Calculated properties

crystal; symmetry; system; theory; remark; result
alpha-quartz GeO2; P3121; Pt migration by the interstitial mechanism, path: the lowest for long-range travel along one line, charge 0; DFT-r2SCAN; not checked against measurements; activation barrier for hopping 0.70 eV
WN; Pm-3m, no. 221; migration of the niobium interstitial; PBEsol on r²SCAN geometries; "not checked against measurements; a lower path may be missing"; "migration energy along [001] 7.04 eV; upper limit on the migration energy for diffusion in all three dimensions 7.68 eV; transition-state solution energy of Nb, highest saddle, vs. elemental bulk Nb 5.93 eV"
NiSi2; Fm-3m, no. 225; migration of the germanium interstitial; PBEsol on r²SCAN geometries; not checked against measurements; "migration energy for three-dimensional diffusion 0.74 eV; transition-state solution energy of Ge, highest saddle, vs. elemental bulk Ge 5.05 eV"
TaN; P-62m, no. 189; migration of the molybdenum interstitial; DFT-r2SCAN; "not checked against measurements; a lower path may be missing"; "migration barrier within the (001) plane 1.96 eV; upper limit on the migration energy for diffusion in all three dimensions 2.30 eV"